Calculated properties

Y₂PtNi₃Si₄ (P-4m2, #115) / r2SCAN+SOC / density of states within about 0.4 eV of the Fermi energy: 0.443 states/eV per atom
PdAu3In2 (C2/m), (001) surface, 8.9 Å film / DFT-HSE06 (remark: doubtful: it includes the strain energy of another functional's geometry) / surface energy σ: 0.75 J/m^2
tristrontium aluminate (I4/mmm, #139), (101) surface, 11.0 Å film / sX-LDA / calculated min. direct gap: 4.224 eV [experimental value: bulk Sr3Al2O6 (Pa-3): band gap 6.3 eV]
lithium hexafluoroplatinate(IV) (P4₂/mnm, #136), (100) surface, 9.3 Å film / DFT-r2SCAN / ionization potential (IP): 8.04 eV
PbMn2Br6, I substituting for Br (next to 3 Mn) in a sheet, 1 in 18 / HSE03 / ionization potential (IP): 7.11 eV
RhAg7 (Fm-3m), neutral Ag vacancy (next to 12 Ag), 32-atom cell / DFT-HSE06 / density of states within about 0.4 eV of the Fermi energy: 0.316 states/eV per atom
Cd₄Zn₄S₃Se₅ (P3m1, #156) / DFT-PBEsol / modulus of rigidity (Hill average): 20.44 GPa / E_VRH: 55.11 GPa / c11: 86.79 GPa / c12: 46.84 GPa
Ga₅AlP₄As₂ (Cm, #8), (010) surface, 11.7 Å film / HISS+SOC / ionization potential (IP): 5.99 eV
BaAuIn2Si (I4mm) / DFT-r2SCAN / density of states within about 0.2 eV of the Fermi energy: 0.310 states/eV per atom
ZrCuSn (Pnma) / DFT-r2SCAN / volume: 18.7 Å³ per atom
ScBi₂S₄Cl (C2/m, #12), (010) surface, 3.9 Å film / vdW-DF-cx (remark: doubtful: it includes the strain energy of another functional's geometry) / surface energy σ: 0.50 J/m^2
ordered Hf₀.₂Zr₀.₈Co (P4/mmm, #123) / DFT-PBEsol / density of states within about 0.4 eV of the Fermi energy: 1.018 states/eV per atom / electron spin polarization in an energy window around E_F: -1.82 %
SrCuF4 (I4/mcm) / DFT-HSE06 (remark: doubtful) / calculated largest E_g near the Fermi energy: 5.261 eV
Cu₂FeGeSe₄ (Fmm2, #42), point defect Ga(Ge), 1 in 4 / DFT-HSE06 / total spin magnetic moment of the cell: 0.033 Bohr magnetons / largest on-site spin moment: 3.419 Bohr magnetons
NbWV₂O₈ (Cm, #8), point defect Cl(O) (site 4 of 8), 1 in 24 / r2SCAN+rVV10 (remark: doubtful: it includes the strain energy of another functional's geometry) / substitution energy E_sub: 3.52 eV
Zr₅Ru₄Ni (P4/mmm, #123), (110) surface, 4.5 Å film / DFT-PBEsol (remark: doubtful) / density of states within about 0.2 eV of the Fermi energy: 0.668 states/eV per atom
L12 AuCu3 (Pm-3m), (311) surface, 6.7 Å film / DFT-PBEsol / surface energy σ: 1.71 J/m^2
ordered Sn₀.₄Si₀.₂Ge₀.₄ (Cm, #8), point defect P(Ge) (next to 1 Ge, 1 Si and 2 Sn), 25% P / DFT-PBEsol / density of states within about 0.4 eV of the Fermi energy: 0.257 states/eV per atom
GeSiO4 (Pmmm) / GW (G₀W₀@r2SCAN) / calculated largest E_g near the Fermi energy: 6.028 eV / calculated energy separation between the highest filled and lowest empty states: 6.028 eV
SrAuSn₂ (Cmcm, #63) / DFT-r2SCAN / heat of formation: -0.61 eV/atom
Mg₄Pt₂Ag (R-3m, #166), (0001) surface, 14.2 Å film / DFT-HSE06 / workfunction: 3.20 eV
double perovskite Sr₂CoNbO₆ (Fm-3m, #225), point defect As(O), 1 in 24 / DD-RSH-CAM (remark: doubtful) / calculated largest E_g near the Fermi energy: 2.071 eV
Sn₂Si₅C (I-4, #82) / DFT-HSE06 (remark: doubtful) / harmonic mean of the directional hole effective masses: 0.312 mₑ
Sc₂VPt₉ (P4/mmm, #123), point defect Pt(Sc) (q = 0), 24-atom cell / DFT-PBEsol (remark: doubtful) / total spin magnetic moment of the cell: 0.319 Bohr magnetons / largest on-site spin moment: 0.517 Bohr magnetons
ZrPo (P6₃/mmc, #194), (10-10) surface, 16.3 Å film / DFT-r2SCAN / surface energy σ: 0.57 J/m^2
TaPt₂SSe₅ (Cm, #8), point defect Vac(Ta) (q = 0), 36-atom cell / rVV10 / density of states within about 0.4 eV of the Fermi energy: 0.263 states/eV per atom
Ta2Mo (P4/mmm) / optB88-vdW / density of states within about 0.4 eV of the Fermi energy: 0.954 states/eV per atom
InAl₂Ga₃PAs₅ (Cm, #8) / PBE0@PBE / calculated energy band gap: 2.05 eV
Fe₅Ga (C2/m, #12), (100) surface, 13.8 Å film / DFT-PBEsol / magnetization M: 1.91 Bohr magnetons per atom
In2ScPd3 (P4/mmm) / DFT-PBEsol / volume: 17.2 Å³ per atom
rhombohedral lanthanum iron oxide / DFT-HSE06 (remark: doubtful) / calculated energy band gap: 1.88 eV
Ti₂V₃Al (Amm2, #38) / DFT-r2SCAN / density of states within about 0.4 eV of the Fermi energy: 1.239 states/eV per atom / modulus of rigidity (Hill average): 57.25 GPa / E_VRH: 151.8 GPa / Poisson's ratio from the Hill-averaged bulk and shear moduli: 0.326 / polycrystalline longitudinal sound velocity: 6.574 km s⁻¹ / polycrystalline transverse sound velocity: 3.342 km s⁻¹